Calculated properties

Calculations on the (100) surface of EuCu2Sn2 (C2/m) (ending in half a plane of Eu over Sn) with r2SCAN yield a workfunction of 2.79 eV.
Calculations on Ge2 La1 Rh1 (131) (Cmcm) (outermost layer Rh, subsurface Ge) with r2SCAN yield a workfunction of 3.76 eV.
With r2SCAN, we obtain for eta-MgZn2 (0001) (outermost layer a half-occupied layer of Mg, subsurface Zn) a workfunction of 4.09 eV.
With r2SCAN, we obtain for pyrite-type IrO2 (100) (outermost layer O, subsurface Ir) a workfunction of 5.51 eV.
With r2SCAN, we obtain for Er1 Pd1 Sn1 (10-10) (P-62m) (outermost layer Er1 Pd1 Sn1, subsurface Sn) a workfunction of 4.02 eV.
Calculations on the (01-12) surface of LaMg2Ni9 (R-3m) (ending in 3 Ni over Mg) with r2SCAN yield a workfunction of 4.32 eV.
With r2SCAN, we obtain for the (101) surface of YPt3B (P4mm) (ending in half a plane of YPt over B) a workfunction of 3.83 eV.
Calculations on the (001) surface of Sc3Sb2Se (Immm) (ending in half a plane of ScSe over Sc) with r2SCAN yield a workfunction of 3.02 eV.
Calculations on Nb1 P1 (101) (I41md) (outermost layer a half-occupied layer of P, subsurface Nb) with r2SCAN yield a workfunction of 4.62 eV.
With r2SCAN+rVV10, we obtain for the (010) surface of Ba2SnTe5 (Pnma) (ending in Ba over Te) a workfunction of 3.53 eV.
With r2SCAN, we obtain for Cu2 Hg1 S3 Sn1 Te1 (20-1) (Cm) (outermost layer HgS2, subsurface Sn) a workfunction of 5.20 eV.
With r2SCAN, we obtain for B1 Fe1 Nb1 (11-21) (P-62m) (outermost layer 2 B, subsurface 2 Nb) a workfunction of 4.40 eV.
With r2SCAN, we obtain for Ga1 Mn1 Sn1 (001) (I4/mmm) (outermost layer Sn, subsurface Ga) a workfunction of 4.66 eV.
With r2SCAN, we obtain for Ge1 Mn5 (110) (Cmmm) (outermost layer Mn, subsurface Mn, Mn and Ge) a workfunction of 3.87 eV.
Calculations on Al8 Er1 Fe4 (110) (I4/mmm) (outermost layer a half-occupied layer of Fe, subsurface 2 Al) with r2SCAN yield a workfunction of 4.23 eV.
Calculations on the (001) surface of Y2Mo3Si4 (P21/c) (ending in half a plane of Mo over Y) with r2SCAN yield a workfunction of 3.43 eV.
Calculations on the (11-20) surface of Ba4SrCa8 (R-3m) (ending in Ba4SrCa8 over Ba4SrCa8) with r2SCAN yield a workfunction of 2.57 eV.
With r2SCAN, we obtain for the (01-12) surface of Y2Zr3Zn2 (R3m) (ending in Y over Zr) a workfunction of 3.19 eV.
Calculations on perovskite-type TmRh3B (111) (outermost layer a half-occupied layer of B, subsurface TmRh3) with r2SCAN yield a workfunction of 4.66 eV.
Calculations on Bi1 Nb5 (110) (Cmmm) (outermost layer a half-occupied layer of Bi, subsurface Nb) with r2SCAN yield a workfunction of 4.24 eV.
With r2SCAN, we obtain for Al8 Mn4 Tb1 (100) (I4/mmm) (outermost layer Al, subsurface Al and 4 Mn) a workfunction of 4.46 eV.
Calculations on Cu1 Ge2 La1 Mn1 (001) (I-4m2) (outermost layer a half-occupied layer of La, subsurface Ge) with r2SCAN yield a workfunction of 2.20 eV.
Calculations on löllingite-type RuAs2 (110) (outermost layer As, subsurface As and 2 Ru) with r2SCAN yield a workfunction of 4.61 eV.
With r2SCAN, we obtain for Sn1 Te1 Zr1 (101) (P4/nmm) (outermost layer Te, subsurface Sn) a workfunction of 4.68 eV.
Calculations on La3 N3 Ni2 P2 (001) (I4/mmm) (outermost layer LaN, subsurface N) with r2SCAN yield a workfunction of 1.80 eV.
With r2SCAN, we obtain for Be13 Gd1 (110) (Fm-3c) (outermost layer a half-occupied layer of GdBe, subsurface Be) a workfunction of 3.81 eV.
Calculations on hexagonal YPdAl (11-21) (P-62m) (outermost layer 2 Pd, subsurface 2 Y) with r2SCAN yield a workfunction of 3.51 eV.
With r2SCAN, we obtain for In1 N1 Zr2 (10-11) (R-3m) (outermost layer In, subsurface Zr) a workfunction of 3.89 eV.
With r2SCAN, we obtain for NaCl-type NpP (110) (outermost layer NpP, subsurface NpP) a workfunction of 3.02 eV.
With r2SCAN+rVV10, we obtain for the (10-14) surface of RbYbS2 (R-3m) (ending in S over RbYb) a workfunction of 4.58 eV.
Calculations on Au1 Ca1 Mg1 (101) (Pnma) (outermost layer CaAu, subsurface Ca) with r2SCAN yield a workfunction of 2.94 eV.
Calculations on Al6 Fe1 (111) (Cmcm) (outermost layer Al, subsurface Al and Al) with r2SCAN yield a workfunction of 4.32 eV.